the reaction Al(CH3)2Cl* → Al(CH3)2* + Cl* on Al/Ni-terminated NiAl(110) precovered with 2.4 acac per nm², 1.64 nm² cell, acac: acetylacetonate
functional: r2SCAN+rVV10//rev-vdW-DF2
remark: the same calculation in rev-vdW-DF2 missed its lab check on clean surfaces' barriers; the saddle has no imaginary mode on a rigid slab
forward activation barrier from the adsorbed reactant: 0.02 eV
transition-state level on the energy profile, with the gas-phase reactant as zero: -1.23 eV

Al_Ga defect near the interface between amorphous Al$_{2}$O$_{3}$ and the amorphous InGaZnO$_{4}$ beneath it, distance to interface 1 = 2.2 Å, in a-InGaZnO$_{4}$, O coordination number 5
functional: HISS
remark: one site in one model; includes a wider rearrangement of the stack; involves a charge at which the stack's own anions bond to each other; the same calculation in HSE06 missed its lab check
thermodynamic charge-state transition energy (+2/0) measured from the valence band top of amorphous InGaZnO$_{4}$: 1.90 eV